Computed values

| formula | system | method | remark | result |
|---|---|---|---|---|
| gaseous Ge(O)Me⁺ | singlet, cation of: methyloxogermanium | ωB97X-D3(BJ) | - | Hirshfeld charge on the Ge atom 0.96 e; Hirshfeld charge on the O atom -0.26 e; Hirshfeld charge on the methyl ligand 0.30 e |
| gaseous GeH2FCl | name: chlorofluorogermane | ωB97X-D3(BJ) | - | Hirshfeld charge on the Ge atom 0.46 e; Hirshfeld charge on each H atom -0.03 e; Hirshfeld charge on the F atom -0.24 e; Hirshfeld charge on the Cl atom -0.15 e |
| gaseous Ge(tBu)Cl3 | name: (tert-butyl)trichlorogermane | ωB97X-D3(BJ) | - | Hirshfeld charge on the Ge atom 0.41 e; Hirshfeld charge on the tert-butyl ligand 0.02 e; Hirshfeld charge on each Cl atom -0.14 e |
| gaseous GeH3(SiH3)⁻ | doublet, anion of: (silyl)germane | ωB97X-D3(BJ) | the ion is at best metastable | Hirshfeld charge on the Ge atom -0.09 e; least positive Hirshfeld charge on one lone H on the central Ge -0.15 e; most positive Hirshfeld charge on one lone H on the central Ge -0.13 e; Hirshfeld charge on the silyl ligand -0.50 e; Hirshfeld spin population on the Ge atom 0.33; lowest Hirshfeld spin population on one lone H on the central Ge 0.01 |
| gaseous Ge(vinyl)3 | name: trivinylgermanium | ωB97X-D3(BJ) | - | Hirshfeld charge on the Ge atom 0.29 e; Hirshfeld charge on each vinyl ligand -0.10 e; Hirshfeld spin population on the Ge atom 0.65; Hirshfeld spin population on each vinyl ligand 0.12 |
| gaseous GeCl3(NHtBu)⁻ | doublet, anion of: (tert-butylamino)trichlorogermane | ωB97X-D3(BJ) | - | Hirshfeld charge on the Ge atom 0.28 e; least positive Hirshfeld charge on one Cl atom -0.38 e; most positive Hirshfeld charge on one Cl atom -0.28 e; Hirshfeld charge on the tert-butylamido ligand -0.29 e; Hirshfeld spin population on the Ge atom 0.45; lowest Hirshfeld spin population on one Cl atom 0.10 |
| gaseous GeCl2(NMe3)⁻ | doublet, in loosely held pieces, anion of: dichloro(trimethylamine)germanium | ωB97X-D3(BJ) | - | Hirshfeld charge on the Ge atom -0.17 e; Hirshfeld charge on each Cl atom -0.37 e; Hirshfeld spin population on the Ge atom 0.83; Hirshfeld spin population on each Cl atom 0.07 |
| gaseous GeHCl2⁻ | singlet, anion of: dichlorogermyl radical | ωB97X-D3(BJ) | - | Hirshfeld charge on the Ge atom -0.07 e; Hirshfeld charge on the H atom -0.15 e; Hirshfeld charge on each Cl atom -0.39 e |
| gaseous GeF(NH2)3⁻ | doublet, anion of: triaminofluorogermane | ωB97X-D3(BJ) | the ion is at best metastable | Hirshfeld charge on the Ge atom 0.22 e; Hirshfeld charge on the F atom -0.39 e; least positive Hirshfeld charge on one amido ligand -0.29 e; most positive Hirshfeld charge on one amido ligand -0.27 e; Hirshfeld spin population on the Ge atom 0.59; Hirshfeld spin population on the F atom 0.11 |
| gaseous Ge(OEt)2⁻ | doublet, anion of: diethoxogermanium | ωB97X-D3(BJ) | - | Hirshfeld charge on the Ge atom -0.17 e; Hirshfeld charge on each ethoxo ligand -0.41 e; Hirshfeld spin population on the Ge atom 0.83; Hirshfeld spin population on each ethoxo ligand 0.08 |
| gaseous GeMe2Cl | name: chlorodimethylgermanium | ωB97X-D3(BJ) | - | Hirshfeld charge on the Ge atom 0.32 e; Hirshfeld charge on each methyl ligand -0.06 e; Hirshfeld charge on the Cl atom -0.20 e; Hirshfeld spin population on the Ge atom 0.69; Hirshfeld spin population on each methyl ligand 0.11; Hirshfeld spin population on the Cl atom 0.09 |
| gaseous GeH3(iPr)⁺ | doublet, cation of: isopropylgermane | ωB97X-D3(BJ) | - | Hirshfeld charge on the Ge atom 0.50 e; Hirshfeld charge on each lone H on the central Ge 0.00 e; Hirshfeld charge on the isopropyl ligand 0.49 e; Hirshfeld spin population on the Ge atom 0.26; Hirshfeld spin population on each lone H on the central Ge 0.02; Hirshfeld spin population on the isopropyl ligand 0.68 |
| gaseous GeH(NH2) | name: amidohydridogermanium | ωB97X-D3(BJ) | - | Hirshfeld charge on the Ge atom 0.20 e; Hirshfeld charge on the lone H on the central Ge -0.11 e; Hirshfeld charge on the amido ligand -0.08 e |
| gaseous GeF4(PH3)⁻ | doublet, in loosely held pieces, anion of: tetrafluoro(phosphine)germanium | ωB97X-D3(BJ) | - | Hirshfeld charge on the Ge atom 0.35 e; least positive Hirshfeld charge on one F atom -0.35 e; most positive Hirshfeld charge on one F atom -0.30 e; Hirshfeld spin population on the Ge atom 0.62; lowest Hirshfeld spin population on one F atom 0.04; highest Hirshfeld spin population on one F atom 0.15 |
| gaseous GeH3⁻ | singlet, anion of: germyl radical | ωB97X-D3(BJ) | - | Hirshfeld charge on the Ge atom -0.48 e; Hirshfeld charge on each H atom -0.17 e |
| gaseous GeCl3(NSi2H6)⁺ | doublet, cation of: trichloro(disilylamino)germane | ωB97X-D3(BJ) | - | Hirshfeld charge on the Ge atom 0.50 e; Hirshfeld charge on each Cl atom -0.01 e; Hirshfeld charge on the disilylamido ligand 0.54 e; Hirshfeld spin population on the Ge atom 0.03; Hirshfeld spin population on each Cl atom 0.00; Hirshfeld spin population on the disilylamido ligand 0.93 |
| gaseous GeMe(OMe) | name: methoxo(methyl)germanium | ωB97X-D3(BJ) | - | Hirshfeld charge on the Ge atom 0.32 e; Hirshfeld charge on the methyl ligand -0.12 e; Hirshfeld charge on the methoxo ligand -0.20 e |
| gaseous GeF4(NH3)⁺ | doublet, in loosely held pieces, cation of: amminetetrafluorogermanium | ωB97X-D3(BJ) | - | Hirshfeld charge on the Ge atom 0.81 e; least positive Hirshfeld charge on one F atom -0.18 e; most positive Hirshfeld charge on one F atom -0.16 e; Hirshfeld spin population on the Ge atom 0.00; Hirshfeld spin population on each F atom 0.00 |
| gaseous GeCl2(OH)2⁻ | doublet, anion of: dichlorodihydroxygermane | ωB97X-D3(BJ) | - | Hirshfeld charge on the Ge atom 0.29 e; least positive Hirshfeld charge on one Cl atom -0.44 e; most positive Hirshfeld charge on one Cl atom -0.33 e; Hirshfeld charge on each hydroxo ligand -0.26 e; Hirshfeld spin population on the Ge atom 0.53; lowest Hirshfeld spin population on one Cl atom 0.17 |
| gaseous GeClI2⁻ | singlet, anion of: chlorodiiodogermyl radical | ωB97X-D3(BJ) | - | Hirshfeld charge on the Ge atom 0.03 e; Hirshfeld charge on the Cl atom -0.33 e; Hirshfeld charge on each I atom -0.35 e |
| gaseous GeF(OH) | name: fluoro(hydroxo)germanium | ωB97X-D3(BJ) | - | Hirshfeld charge on the Ge atom 0.45 e; Hirshfeld charge on the F atom -0.28 e; Hirshfeld charge on the hydroxo ligand -0.17 e |
| gaseous GeMe(NH2)3 | name: triamino(methyl)germane | ωB97X-D3(BJ) | - | Hirshfeld charge on the Ge atom 0.50 e; Hirshfeld charge on the methyl ligand -0.07 e; least positive Hirshfeld charge on one amido ligand -0.15 e; most positive Hirshfeld charge on one amido ligand -0.13 e |
| gaseous Ge(NMe2)2⁻ | doublet, anion of: bis(dimethylamido)germanium | ωB97X-D3(BJ) | - | Hirshfeld charge on the Ge atom -0.20 e; Hirshfeld charge on each dimethylamido ligand -0.40 e; Hirshfeld spin population on the Ge atom 0.76; Hirshfeld spin population on each dimethylamido ligand 0.12 |
| gaseous GeMe3(NCO) | name: (isocyanato)trimethylgermane | ωB97X-D3(BJ) | - | Hirshfeld charge on the Ge atom 0.49 e; Hirshfeld charge on each methyl ligand -0.06 e; Hirshfeld charge on the isocyanato ligand -0.30 e |
| gaseous GeMe3(NHtBu) | name: (tert-butylamino)trimethylgermane | ωB97X-D3(BJ) | - | Hirshfeld charge on the Ge atom 0.43 e; Hirshfeld charge on each methyl ligand -0.10 e; Hirshfeld charge on the tert-butylamido ligand -0.14 e |
| gaseous GeMe2Br⁺ | singlet, cation of: bromodimethylgermanium | ωB97X-D3(BJ) | - | Hirshfeld charge on the Ge atom 0.67 e; Hirshfeld charge on each methyl ligand 0.13 e; Hirshfeld charge on the Br atom 0.08 e |
| gaseous GeF(OH)⁺ | doublet, cation of: fluoro(hydroxo)germanium | ωB97X-D3(BJ) | - | Hirshfeld charge on the Ge atom 1.01 e; Hirshfeld charge on the F atom -0.10 e; Hirshfeld charge on the hydroxo ligand 0.09 e; Hirshfeld spin population on the Ge atom 0.60; Hirshfeld spin population on the F atom 0.13; Hirshfeld spin population on the hydroxo ligand 0.26 |
| gaseous GeMe3Cl | name: chlorotrimethylgermane | ωB97X-D3(BJ) | - | Hirshfeld charge on the Ge atom 0.42 e; Hirshfeld charge on each methyl ligand -0.07 e; Hirshfeld charge on the Cl atom -0.23 e |
| gaseous GeEtCl⁻ | doublet, anion of: chloro(ethyl)germanium | ωB97X-D3(BJ) | - | Hirshfeld charge on the Ge atom -0.26 e; Hirshfeld charge on the ethyl ligand -0.34 e; Hirshfeld charge on the Cl atom -0.40 e; Hirshfeld spin population on the Ge atom 0.83; Hirshfeld spin population on the ethyl ligand 0.11; Hirshfeld spin population on the Cl atom 0.06 |
| gaseous Ge(allyl)Cl3 | name: (allyl)trichlorogermane | ωB97X-D3(BJ) | - | Hirshfeld charge on the Ge atom 0.43 e; Hirshfeld charge on the allyl ligand -0.02 e; Hirshfeld charge on each Cl atom -0.13 e |
| gaseous GeCl3(NCO)⁺ | doublet, cation of: trichloro(isocyanato)germane | ωB97X-D3(BJ) | - | Hirshfeld charge on the Ge atom 0.54 e; least positive Hirshfeld charge on one Cl atom 0.01 e; most positive Hirshfeld charge on one Cl atom 0.03 e; Hirshfeld charge on the isocyanato ligand 0.39 e; Hirshfeld spin population on the Ge atom 0.02; lowest Hirshfeld spin population on one Cl atom 0.00 |
| gaseous GeH2MeCl⁻ | doublet, anion of: chloro(methyl)germane | ωB97X-D3(BJ) | the ion is at best metastable | Hirshfeld charge on the Ge atom 0.04 e; least positive Hirshfeld charge on one lone H on the central Ge -0.15 e; most positive Hirshfeld charge on one lone H on the central Ge -0.12 e; Hirshfeld charge on the methyl ligand -0.21 e; Hirshfeld charge on the Cl atom -0.56 e; Hirshfeld spin population on the Ge atom 0.61 |